First-principles data

Q: What does r2SCAN+rVV10 with HSE06 band edges give for P42/mnm SnO2(100) on R-3m KYS2(10-11)?
A: The valence band offset of SnO₂ with respect to KYS₂ is -2.37 eV and the conduction band offset of SnO₂ with respect to KYS₂ is -2.77 eV.

Task: estimate the r2SCAN+rVV10 result for a R-3m RbHoS₂(10-14)/Pnma BaCu₂S₂(001) junction.
Answer: work per unit area to separate the interface into two free surfaces 1.35 J m⁻², shortest interatomic distance across the interface 2.26 Å and interfacial dipole energy -1.75 eV

Task: estimate the r2SCAN+rVV10 with HSE06 band edges result for R3c BiFeO₃(11-20) grown on Pm-3m PbTiO₃(110).
Answer: valence band offset of BiFeO₃ with respect to PbTiO₃ -0.190 eV and conduction band offset of BiFeO₃ with respect to PbTiO₃ 0.483 eV

Task: estimate the r2SCAN+rVV10 with HSE06 band edges result for Pm-3m CoGa(110) on P-3m1 La2O3(0001), fit 3 (remark: this method failed a lab check: a barrier's change between two metals on one substrate).
Answer: electron injection barrier 2.56 eV and hole injection barrier 2.72 eV

Q: What does r2SCAN+rVV10 with HSE06 band edges give for P2₁/m Bi₂In₄S₉(001) with a Fm-3m Pd(110) overlayer (remark: this method failed a lab check: a barrier's change between two metals on one substrate)?
A: The electron injection barrier is 0.875 eV and the hole injection barrier is 1.43 eV.

Q: What does r2SCAN+rVV10 with HSE06 band edges give for Fm-3m MgO(100) with a Pnma IrGe(001) overlayer (remark: this method failed a lab check: a barrier's change between two metals on one substrate)?
A: The electron injection barrier is 3.15 eV and the hole injection barrier is 3.54 eV.

Q: What does HSE06 + spin-orbit coupling give for the junction between ZnO and Zn₀.₈₇₅Cd₀.₁₂₅O on a (0001) In₀.₁₂₅Ga₀.₈₇₅N substrate (remark: this method failed a lab check: barrier for holes)?
A: The valence band offset of ZnO with respect to Zn0.875Cd0.125O is -0.0615 eV.

Task: estimate the a dielectric-dependent hybrid + spin-orbit coupling result for LaAlO3/SrTiO3 on NaTa0.75Nb0.25O3(001) (remark: this method failed a lab check: barrier for electrons).
Answer: conduction band offset of SrTiO₃ with respect to LaAlO₃ -1.74 eV

Q: What does r2SCAN+rVV10 give for F-43m CdSe(110) on I-42d CdSnAs2(110)?
A: The work per unit area to separate the interface into two free surfaces is 1.08 J m⁻², the shortest interatomic distance across the interface is 2.58 Å and the interfacial dipole energy is 0.199 eV.

Task: estimate the DFT-r2SCAN result for Tl (space group P63/mmc).
Answer: energy liberated by reaction with solid Al 0.00 eV per Al atom and weight gain in the first step of aluminum uptake 0.0 %

Q: What does r2SCAN+rVV10 give for Pm-3m CsBr(110) on Fd-3m Si(110), fit 2?
A: The work per unit area to separate the interface into two free surfaces is 0.378 J m⁻², the shortest interatomic distance across the interface is 2.38 Å and the interfacial dipole energy is -1.93 eV.

Task: estimate the DFT-r2SCAN result for L10 TiGa (space group P4/mmm).
Answer: bulk modulus 128 GPa